Formula & Symmetry & System & Method & Average outward breathing displacement of the defect's nearest neighbours [angstrom] & Maximum displacement of a host atom from its unrelaxed position [angstrom] \\
\hline
SnIn₃Au₄Sb₄ & Cm & neutral Sn-on-Sb antisite (Sn_Sb) (site 2 of 4), simulation box of 36 atoms & DFT-r2SCAN & 0.000 & 0.097 \\